Computed values

## the gas-phase reaction HN(CH3)2 + Si(OH)(OSiH3)3 → H2O + Si(OSiH3)3(N(CH3)2), second reactant: a molecular model of a lone silanol; surface modeled: silica
ωB97X-D3(BJ) results
H–N interatomic distance for the bond that reacts in the first reactant: 1.01 angstrom
H-N Mayer BO (reacting bond, reactant 1): 0.98
Si–O bond length (reacting bond, second reactant): 1.63 angstrom
Mayer bond order in reactant 2 of the Si–O bond involved in the reaction: 1.34
Si Hirshfeld charge (reaction site, second reactant): 0.61 e

## gas-phase reaction Mo(CO)5 + Si(NH2)4 → MoH(NHSi(NH2)3)(CO)5, second reactant: a molecular model of an amino group; surface modeled: silicon nitride
ωB97X-D3(BJ) results
remark: the product's new H bridges the metal and a ligand's carbon
product H-N distance for the bond that was broken: 2.65 angstrom
Mayer bond order between the formerly bonded H and N atoms in the product: 0.04
d(Mo–H) of the new bond in the product: 1.79 angstrom
Mayer bond order (MBO) of the newly formed Mo–H bond in the product: 0.53
d(Mo–N) of the new bond in the product: 2.12 angstrom
Mayer bond order (MBO) of the newly formed Mo–N bond in the product: 0.71

## pre-reaction complex of the gas-phase addition MoO<sub>2</sub>Br<sub>2</sub> + NH<sub>3</sub> → Mo(NH<sub>2</sub>O)(OH)Br<sub>2</sub>, multiplicity = 1
ωB97X-D3(BJ) results
H–N distance (bond broken in the reaction): 1.02 angstrom
Mayer bond order (MBO) of the H–N bond cleaved during the reaction: 0.96
r(H–O) for the bond made in the reaction: 2.81 angstrom
H–O Mayer BO (bond made in the reaction): 0.00
r(N–O) for the bond made in the reaction: 2.69 angstrom
N–O Mayer BO (bond made in the reaction): 0.00

## the product complex of the gas-phase protolysis Rh(Me-amd)(CO)2 + CH3OH → Rh(CH3O)(CO)2 + HMe-amd, singlet; HMe-amd: N,N'-dimethylacetamidine, Me-amd: N,N'-dimethylacetamidinate
ωB97X-D3(BJ) results
r(H–N) for the bond made in the reaction: 1.04 angstrom
H–N Mayer BO (bond made in the reaction): 0.88

## transition state of the gas-phase protolysis Ti(N(CH3)2)4 + NH3 → Ti(N(CH3)2)3(NH2) + HN(CH3)2, on the singlet surface
ωB97X-D3(BJ) results
bond-forming H···N distance: 1.28 angstrom
Mayer bond order of the developing hydrogen–nitrogen bond: 0.43

## gas-phase reaction NH3 + cyclo[OSiH2OSiH2OSiH2] → NH2SiH2OSiH2OSiH2OH, second reactant: a molecular model of a siloxane ring of three Si; surface modeled: silica
ωB97X-D3(BJ) results
product H-N distance for the bond that was broken: 1.93 angstrom
Mayer bond order between the formerly bonded H and N atoms in the product: 0.09
d(H–O) of the new bond in the product: 0.98 angstrom
Mayer bond order (MBO) of the newly formed H–O bond in the product: 0.90
d(Si–N) of the new bond in the product: 1.74 angstrom
Mayer bond order (MBO) of the newly formed Si–N bond in the product: 1.08

## gas-phase addition of NH<sub>3</sub> to WOF<sub>4</sub> to form W(NH<sub>2</sub>)(OH)F<sub>4</sub>
ωB97X-D3(BJ) results
product H-N distance for the bond that was broken: 3.74 angstrom
Mayer bond order between the formerly bonded H and N atoms in the product: 0.00
d(W–N) of the new bond in the product: 1.93 angstrom
Mayer bond order (MBO) of the newly formed W–N bond in the product: 1.33
d(H–O) of the new bond in the product: 0.97 angstrom
Mayer bond order (MBO) of the newly formed H–O bond in the product: 0.93

## the transition state of the gas-phase reaction Si(CH3)3(NHSi(CH3)3) + Si(NH2)(OSiH3)3 → Si(CH3)3(NHSi(OSiH3)3) + Si(CH3)3(NH2), singlet path; second reactant: a molecular model of an amino group on oxide; surface modeled: silicon oxynitride
ωB97X-D3(BJ) results
bond-forming H···N distance: 1.06 angstrom
Mayer bond order of the developing hydrogen–nitrogen bond: 0.79

## reactant complex of the gas-phase protolysis Ti(N(CH3)2)4 + HCOOH → Ti(N(CH3)2)3(HCOO) + HN(CH3)2, multiplicity = 1
ωB97X-D3(BJ) results
r(H–N) for the bond made in the reaction: 1.61 angstrom
H–N Mayer BO (bond made in the reaction): 0.16

## the reactant complex of the gas-phase reaction Si(CH3)3(NHSi(CH3)3) + B(OH)(OSiH3)2 → Si(CH3)3(OB(OSiH3)2) + Si(CH3)3(NH2), singlet; second reactant: a molecular model of boron's hydroxyl; surface modeled: silica
ωB97X-D3(BJ) results
r(H–N) for the bond made in the reaction: 1.86 angstrom
H–N Mayer BO (bond made in the reaction): 0.10

## product complex of the gas-phase protolysis Cu(Me-amd) + HCl → CuCl + HMe-amd, singlet; HMe-amd: N,N'-dimethylacetamidine, Me-amd: N,N'-dimethylacetamidinate
ωB97X-D3(BJ) results
r(H–N) for the bond made in the reaction: 1.00 angstrom
H–N Mayer BO (bond made in the reaction): 0.98

## the transition state of the gas-phase addition MoO2Cl2 + NH3 → Mo(NH2O)(OH)Cl2, singlet path, step 2 of 2
ωB97X-D3(BJ) results
remark: spin-contaminated
H–N distance (bond broken in the reaction): 1.23 angstrom
Mayer bond order (MBO) of the H–N bond cleaved during the reaction: 0.58
r(H–O) for the bond made in the reaction: 1.28 angstrom
H–O Mayer BO (bond made in the reaction): 0.41
r(N–O) for the bond made in the reaction: 1.40 angstrom
N–O Mayer BO (bond made in the reaction): 1.02

## gas-phase reaction Hf(CH3)2Cp2 + cyclo[NHSiH2NHSiH2] → Hf(cyclo[NSiH2NHSiH2])(CH3)2Cp + CpH, second reactant: a molecular model of a silazane ring of two Si; surface modeled: silicon nitride
ωB97X-D3(BJ) results
remark: a structure keeps a stray imaginary mode
H–N bond length (reacting bond, second reactant): 1.00 angstrom
Mayer bond order in reactant 2 of the H–N bond involved in the reaction: 0.96

## entrance-channel complex of MoOF<sub>4</sub>(g) + Si(NH<sub>2</sub>)(OSiH<sub>3</sub>)<sub>3</sub>(g) → Mo(NHSi(OSiH<sub>3</sub>)<sub>3</sub>)(OH)F<sub>4</sub>(g), singlet; second reactant: a molecular model of an amino group on oxide; surface modeled: silicon oxynitride
ωB97X-D3(BJ) results
H–N distance (bond broken in the reaction): 1.02 angstrom
Mayer bond order (MBO) of the H–N bond cleaved during the reaction: 0.91
r(Mo–N) for the bond made in the reaction: 2.23 angstrom
Mo–N Mayer BO (bond made in the reaction): 0.57
r(H–O) for the bond made in the reaction: 2.79 angstrom
H–O Mayer BO (bond made in the reaction): 0.00

## gas-phase reaction Mo(MeCp)(CO)(NO) + cyclo[NHSiH2NHSiH2] → MoH(cyclo[NSiH2NHSiH2])(MeCp)(CO)(NO), second reactant: a molecular model of a silazane ring of two Si; surface modeled: silicon nitride
ωB97X-D3(BJ) results
remark: a structure keeps a stray imaginary mode
H–N bond length (reacting bond, second reactant): 1.00 angstrom
Mayer bond order in reactant 2 of the H–N bond involved in the reaction: 0.96

## gas-phase reaction HF + Si(NH2)4 → NH3 + SiF(NH2)3, second reactant: a molecular model of an amino group; surface modeled: silicon nitride
ωB97X-D3(BJ) results
new H–N bond length in the first product: 1.01 angstrom
Mayer bond index for the H-N bond formed in the first product: 1.00
new Si–F bond length in the second product: 1.61 angstrom
second-product Mayer bond order for the newly created Si–F bond: 1.09
partial atomic charge of silicon in the second product (Hirshfeld method): 0.50 e